DFT results

Within HISS+SOC, a (110) slab of Ta2VMo3 [P4/mmm] (8.9 Å film) (remark: doubtful: it includes the strain energy of another functional's geometry) is found to have a surface energy per unit area of 3.1 J m⁻². Within SevenNet-l3i5 (machine-learned potential), a (110) slab of HfZr2C3 [I4/mmm] (9.3 Å film) is found to have a surface energy per unit area of 1.8 J m⁻². A (100) slab of YPt3As [I4mm] (6.0 Å film) was studied in MACE-MPA-0 (machine-learned potential), where its surface energy per unit area equals 1.2 J m⁻². Within sX-LDA, a (10-10) slab of NaSrBi [P-62m] (14.4 Å film) (remark: doubtful: it includes the strain energy of another functional's geometry) is found to have a surface energy per unit area of 0.6 J m⁻². Within HISS, a (010) slab of InAl3As3Sb [Cm] (6.3 Å film) (remark: doubtful: it includes the strain energy of another functional's geometry) is found to have a surface energy per unit area of 0.8 J m⁻². A (100) slab of ZnIn2GeN4 [I-42m] (7.1 Å film) was studied in PET-OMAD-S (machine-learned potential), where its surface energy per unit area equals 2.4 J m⁻². A (11-20) slab of TiW6 [R-3] (11.8 Å film) was studied in PET-OMAD-S (machine-learned potential), where its surface energy per unit area equals 3.7 J m⁻². A (100) slab of LaScRhSi2 [I-4m2] (6.2 Å film) was studied in DFT (LDA) (remark: doubtful: it includes the strain energy of another functional's geometry), where its surface energy per unit area equals 1.8 J m⁻². Within vdW-DF-C09, a (110) slab of Ir2ZnGa [P4/mmm] (12.7 Å film) (remark: doubtful: it includes the strain energy of another functional's geometry) is found to have a surface energy per unit area of 2.5 J m⁻². Within DFT-HSE06, the (10-10) surface of TiTa2Mo6 [P-31m] (13.3 Å film) (remark: doubtful: it includes the strain energy of another functional's geometry) is found to have a surface energy per unit area of 3.0 J m⁻². A (110) slab of LiTaIrAl [F-43m] (15.1 Å film) was studied in vdW-DF-C09 (remark: doubtful: it includes the strain energy of another functional's geometry), where its surface energy per unit area equals 2.8 J m⁻². Within vdW-DF3-opt1, the (10-10) surface of La3In2Ge [P-3m1] (18.6 Å film) (remark: doubtful: it includes the strain energy of another functional's geometry) is found to have a surface energy per unit area of 1.0 J m⁻². Within DFT-PBEsol, a (001) slab of BaSn2Te3 [C2/c] (8.7 Å film) is found to have a surface energy per unit area of 0.3 J m⁻². A (110) slab of Hf2Nb2CN3 [P2/m] (5.3 Å film) was studied in DFT-r2SCAN, where its surface energy per unit area equals 2.0 J m⁻². The (100) surface of BiMnO3 [Pnma] (8.4 Å film) was studied in DFT-HSE06 (remark: doubtful: it includes the strain energy of another functional's geometry), where its surface energy per unit area equals 0.3 J m⁻². The (100) surface of LaAu2GaSi [P4/nmm] (8.7 Å film) was studied in BLYP (remark: doubtful: it includes the strain energy of another functional's geometry), where its surface energy per unit area equals 0.7 J m⁻².